DFT results

r2SCAN+rVV10 gives Cmcm ScSi(001) on Fm-3m KI(100) (remark: this method failed a lab check: work of separation) an ideal work of separation of 0.53 J/m².
r2SCAN+rVV10 predicts that HgBi2S4 (2L) has a W_sep of 0.565 J/m², a shear stiffness of 18.6 GPa/nm and a spacing between the closest atomic planes of the two layers of 1.976 Å.